* Tl4Cr2F2I3Cl3 in C2: DFT (r2SCAN) conduction-band effective mass 1.69 m_0
* Tl2HgBr4 in C2/m: TASK conduction-band effective mass 0.58 m_0
* RaPbTeO6 in P312: r2SCAN+rVV10 conduction-band effective mass 0.41 m_0
* NaGeP in P6_3mc: DFT (LDA) conduction-band effective mass 0.26 m_0
* Sc2GeO5 in I4_1/amd: MGGAC conduction-band effective mass 0.69 m_0
* Bi2VSbO8 in I-4: DFT (r2SCAN) conduction-band effective mass 2.29 m_0
* Bi3SbSe4Cl4 in Cm: HSE06+D3(BJ) conduction-band effective mass 0.32 m_0
* ScGaAl8N10 in C2/m: hybrid DFT (HSE06) (remark: doubtful) conduction-band effective mass 0.63 m_0
* BaCa4TeSe4 in C2/m: DFT (r2SCAN) (remark: doubtful) conduction-band effective mass 0.41 m_0
* SrZn2P2 in I4/mmm: DFT (r2SCAN) conduction-band effective mass 0.27 m_0
* AlNbO4 in C2/c: MS2 conduction-band effective mass 4.38 m_0
* Sc5AgSe4S4 in Imm2: N12 conduction-band effective mass 0.63 m_0